Formula, System, Theory, Remark, Result
*CH₂CO → *CH₂C + *O over Ru(0001), -, harmonic transition-state theory on optB88-vdW//rev-vdW-DF2, the same calculation in rev-vdW-DF2 missed its lab check on barriers, log₁₀ of the forward rate constant k_f (s⁻¹) at 200 °C 2.6; log₁₀ of the forward rate constant k_f (s⁻¹) at 300 °C 4.4; log₁₀ of the forward rate constant k_f (s⁻¹) at 400 °C 5.7; log10 of the backward rate constant in site⁻¹ s⁻¹ at 300 °C and unit coverages -5.0; log10 of the reaction probability per gas-surface collision at 300 °C 0.0
the reaction SiCH3* + H* → CH4* + Si* on Co(0001), -, harmonic transition-state theory on optB88-vdW//rev-vdW-DF2, the same calculation in rev-vdW-DF2 missed its lab check on barriers, "log10 of the forward rate constant in s⁻¹ at 200 °C, per site at unit coverages -10.1; log10 of the forward rate constant in s⁻¹ at 300 °C, per site at unit coverages -6.0; log10 of the forward rate constant in s⁻¹ at 400 °C, per site at unit coverages -3.2; log10 of the backward rate constant in site⁻¹ s⁻¹ at 300 °C and unit coverages -2.0"
surface step RhCl₂* + H* → RhCl* + HCl* on the (111) face of rhodium, -, harmonic transition-state theory on r²SCAN+rVV10//rev-vdW-DF2, "the same calculation in rev-vdW-DF2 missed its lab check on barriers; only an estimate, as no saddle converged; the slab's lower magnetic state isn't used", "log10 of the forward rate constant in s⁻¹ at 200 °C, per site at unit coverages -7.0; log10 of the forward rate constant in s⁻¹ at 300 °C, per site at unit coverages -3.2; log10 of the forward rate constant in s⁻¹ at 400 °C, per site at unit coverages -0.6; log10 of the backward rate constant in site⁻¹ s⁻¹ at 300 °C and unit coverages 11.6"
conversion of AlBr* + H* to Al* + HBr* over Al₃Ti(110) with Al termination, -, harmonic transition-state theory on RPBE//rev-vdW-DF2, "only an estimate, as no saddle converged", "log10 of the forward rate constant in s⁻¹ at 200 °C, per site at unit coverages -4.9; log10 of the forward rate constant in s⁻¹ at 300 °C, per site at unit coverages -1.7; log10 of the forward rate constant in s⁻¹ at 400 °C, per site at unit coverages 0.5; log10 of the backward rate constant in site⁻¹ s⁻¹ at 300 °C and unit coverages 10.0"
dissociation step *Sc(CH₃)Cl₂ → *ScCl₂ + *CH₃ on the (111) facet of Al₃Sc terminated by both Al and Sc, -, harmonic transition-state theory on optB88-vdW//rev-vdW-DF2, the same calculation in rev-vdW-DF2 missed its lab check on barriers, log₁₀ of the forward rate constant k_f (s⁻¹) at 200 °C 6.7; log₁₀ of the forward rate constant k_f (s⁻¹) at 300 °C 7.8; log₁₀ of the forward rate constant k_f (s⁻¹) at 400 °C 8.6; log10 of the backward rate constant in site⁻¹ s⁻¹ at 300 °C and unit coverages 9.3
reaction Al(C2H5)2(acac)* → Al(C2H5)(acac)* + C2H5* on Al/Ir-terminated IrAl(110), acac: acetylacetonate, harmonic transition-state theory on rev-vdW-DF2, this method missed its lab check on barriers; a bond is so stretched that an adsorbate may be little more than its pieces, log₁₀ of the forward rate constant k_f (s⁻¹) at 200 °C 10.4; log₁₀ of the forward rate constant k_f (s⁻¹) at 300 °C 10.9; log₁₀ of the forward rate constant k_f (s⁻¹) at 400 °C 11.3
the reaction CCC* → C2* + C* on Ni-terminated δ-Ni2Si(100) (axes b < a < c), -, harmonic transition-state theory on optB88-vdW//rev-vdW-DF2, the same calculation in rev-vdW-DF2 missed its lab check on barriers; the surface itself rearranges, log₁₀ of the forward rate constant k_f (s⁻¹) at 200 °C -2.5; log₁₀ of the forward rate constant k_f (s⁻¹) at 300 °C 0.3; log₁₀ of the forward rate constant k_f (s⁻¹) at 400 °C 2.2; log10 of the backward rate constant in site⁻¹ s⁻¹ at 300 °C and unit coverages 1.9
the reaction Al(C2H5)3* + TiBr4* → Al(C2H5)3Br* + TiBr3* on Al-terminated γ-TiAl(110), -, harmonic transition-state theory on rev-vdW-DF2, "this method missed its lab check on barriers; the saddle is only one stage's, and another may be higher; DFT didn't follow the whole path", "log10 of the forward rate constant in s⁻¹ at 200 °C, per site at unit coverages 7.5; log10 of the forward rate constant in s⁻¹ at 300 °C, per site at unit coverages 8.7; log10 of the forward rate constant in s⁻¹ at 400 °C, per site at unit coverages 9.5; log10 of the backward rate constant in site⁻¹ s⁻¹ at 300 °C and unit coverages 10.3"